- rhombohedral Ta4Mo (R-3m): PET-OMat-S (machine-learned potential) V/N 17.7 Å³ per atom
- tetragonal Ga2SiS (I-42d): HSE calculated direct gap Eg,dir 2.176 eV
- ferroelectric alpha-K2ZnBr4 (P21), neutral bromine monovacancy (site 4 of 4), supercell size: 28 atoms, reference: pure elements: r²SCAN formation enthalpy 3.61 eV
- La2NiRuO6 (P21/c), (010) surface, 11.3 Å film: r²SCAN surface energy 1.36 J/m2
- triclinic ordered Hf0.5Ti2.5N2 (P-1): r²SCAN length of lattice vector a 3.057 Å, unit-cell parameter b 6.127 Å, c lattice constant 6.685 Å
- orthorhombic Pd2Al (Pnma), substitutional gold impurity at the palladium site (site 2 of 2), site fraction 1/16: HSE (remark: doubtful: it includes the strain energy of another functional's geometry) substitution energy 0.76 eV
- orthorhombic Ba2IrO3 (Immm), (010) surface, 4.0 Å thick: r²SCAN calculated bandgap 0.00 eV
- tetragonal CrRu2Co (P4/mmm), neutral ruthenium on the chromium site, supercell size: 32 atoms, reference: pure elements: SevenNet-0 (machine-learned potential) (remark: doubtful: it relaxed to a cell whose proportions differ from the given one's by over 8%) formation enthalpy 0.36 eV
- tetragonal Ag8As (I4/mmm): TM N(E) within ~0.4 eV of EF 0.301 states/eV per atom
- orthorhombic Hf2Zr3Rh3 (Immm), (100) surface, 8.5 Å thick: GGA-PBEsol surface energy 2.23 J/m2
- tetragonal Zr5MnSb2 (I4/mcm), (100) surface, 11.0 Å thick: GGA-PBEsol N(E) within ~0.2 eV of EF 0.950 states/eV per atom, spin polarisation in the vicinity of the Fermi level 2.56 %, largest on-site spin moment 0.659 Bohr magnetons
- tetragonal MgZnSi2P4 (I-4), substitutional gallium impurity at the zinc site, site fraction 1/5: r²SCAN length of lattice vector a 5.532 Å, c lattice constant 10.40 Å, average of the 4 shortest interatomic distances from the doping site 2.405 Å, ΔV_atom/V_atom -0.082 %
- rhombohedral Mg3CdPt6Si2 (R3m): N12 (remark: doubtful: it includes the strain energy of another functional's geometry) formation energy per atom -0.73 eV atom⁻¹
- monoclinic Bi5SbS4Te5 (Cm), nanosheet, 1 layer thick: HSE06+D3(BJ) calculated direct gap Eg,dir 1.692 eV, hole conductivity effective mass (directional harmonic mean) 1.136 m0
- orthorhombic ordered In0.75Al0.25Sb (Amm2): MS-PBEl V/N 34.0 Å³ per atom
- orthorhombic Sr2Pt4Ga3Si (C222), substitutional germanium impurity at the gallium site (4-fold site), site fraction 1/9: r²SCAN substitution energy 0.28 eV